BiMg2KTe (Pnma, No. 62)
functional: HSE06+D3
calculated smallest valence-to-conduction band separation at the same k-point: 1.51 eV
calculated band gap with SOC: 1.18 eV
mass per unit volume: 4.59 g/cm³
decomposition energy (negative if stable): 41 meV per atom

CdMg4Te5 (I-4m2, No. 119)
functional: HSE06+D3
mean atomic volume: 32.3 Å^3/atom

CdCuAgGeSe4 (I-4, No. 82)
functional: r2SCAN+rVV10
mean atomic volume: 24.3 Å^3/atom

AuPtCa2C8 (P-6m2, No. 187)
functional: r2SCAN
mass per unit volume: 5.62 g/cm³
decomposition energy (negative if stable): 90 meV per atom
cohesive energy: 6.40 eV atom⁻¹
DOS at the Fermi level: 0.29 per eV per atom

MoScO3 (R3c, No. 161), V_Mo (q = 0)
functional: r2SCAN+U
change in net magnetic moment per vacancy: 0.00 Bohr magnetons

Gd4CuHf2O12 (P-1)
functional: r2SCAN
maximum local magnetic moment: 6.85 Bohr magnetons
magnetization: 0.05 T
energy of the lowest non-ferromagnetic order relative to the ferromagnetic state: -6 meV per magnetic atom

W24N47Cl (P1, No. 1)
functional: r2SCANh
calculated band gap Eg: 1.02 eV

AcSr4AsSe4 (P21/m, No. 11)
functional: HSE06
calculated smallest valence-to-conduction band separation at the same k-point: 1.49 eV
calculated band gap with SOC: 1.44 eV

ZnIn10Al8SiP20 (P1)
functional: r2SCAN+rVV10
mean atomic volume: 22.6 Å^3/atom

Be2MgCaTe4 (I-4, No. 82)
functional: HSE06
hole Fermi surface complexity factor (HSE06): 0.9
HSE06 hole effective mass along the lightest direction: 0.45 m0
largest eigenvalue of the HSE06 hole effective mass tensor: 0.96 m0
smallest HSE06-calculated vertical energy distance from the hole band to the next band near the VB edge: 0.15 eV
assured hole Fermi surface complexity factor (HSE06): 0.9
assured HSE06 hole DOS effective mass: 0.63 m0

SnGaSbO6(201) surface (P42nm, No. 102)
functional: r2SCAN
remark: may be polar
E_surf: 1.63 J m⁻²

MgHo2GeO6 (Pmc21, No. 26)
functional: HSE06
optical permittivity ε_opt: 3.49
min ω_opt(Γ): 76 1/cm
top of the phonon spectrum at Γ with the LO–TO correction applied: 770 1/cm

Ti3ZrCs2O9 (P63/m, No. 176)
functional: r2SCAN
B0: 51 GPa

MgLa2O4 (I4/mmm, No. 139), ion: O, by: vacancy, directions: 1
functional: a learned potential (on structures that it relaxed and DFT didn't)
O vacancy migration barrier along the lowest-energy path (machine-learning potential): 0.21 eV

RaMgF4 (Cmcm)
functional: r2SCAN+rVV10
magnetic moment: 0.00 μB per atom

Sc3Zr2CN4 (R-3m)
functional: r2SCAN
mean atomic volume: 11.9 Å^3/atom

Ti22N29 (C2/m, No. 12)
functional: r2SCAN
mean atomic volume: 10.6 Å^3/atom

MgRh2S4 (Fd-3m)
functional: r2SCAN+rVV10
mass per unit volume: 4.64 g/cm³
decomposition energy (negative if stable): 57 meV per atom
cohesive energy: 4.57 eV atom⁻¹

BiAsO4 (P21/m, No. 11)
functional: r2SCAN+rVV10
magnetic moment: 0.00 μB per atom

InNi5Te2 (I4/mmm, No. 139)
functional: r2SCAN
mean atomic volume: 17.7 Å^3/atom

GaCu3Ni12V4 (P21/m, No. 11)
functional: r2SCAN
heat of formation: -0.18 eV atom⁻¹

Pa3N4Te (R-3m)
functional: r2SCAN
mean atomic volume: 17.4 Å^3/atom

AlAgGe2Se4 (P21/c, No. 14)
functional: HSE06
calculated band gap Eg: 2.20 eV

Zn3CdO4(010) surface (Pmn21, No. 31)
functional: r2SCAN
E_surf: 0.99 J m⁻²

AlZr3 (I4/mmm, No. 139)
functional: r2SCAN
G: 50 GPa
Young's modulus: 129 GPa
experimental value: AlZr3 (L1_2, Pm-3m): Young's modulus = 135 GPa

TiCaN2(130) surface (Cmc21, No. 36)
functional: r2SCAN
E_vac − E_VBM: 3.79 eV

BiIn3Te(102) surface (P21/m, No. 11)
functional: r2SCAN+rVV10
E_surf: 0.39 J m⁻²

Ta2SrO6 (P42/mnm, No. 136)
functional: HSE06
calculated smallest valence-to-conduction band separation at the same k-point: 3.93 eV
experimental value: Ta2SrO6 (orthorhombic, Pnma): band gap = 4.4 eV

SnPd6Hf (P4/mmm, No. 123)
functional: r2SCAN
mean atomic volume: 15.9 Å^3/atom

Rh9Y2Sr(01-18) surface (R-3m, No. 166)
functional: r2SCAN
E_surf: 1.80 J m⁻²

BeZn3Te4 (P-43m, No. 215)
functional: HSE06
calculated band gap Eg: 2.78 eV

Ni3Co2Te (P63/m, No. 176)
functional: r2SCAN
maximum local magnetic moment: 2.08 Bohr magnetons
magnetization: 0.77 T
magnitude of the spin polarisation P at the Fermi energy: 34 %
energy of the lowest non-ferromagnetic order relative to the ferromagnetic state: 16 meV per magnetic atom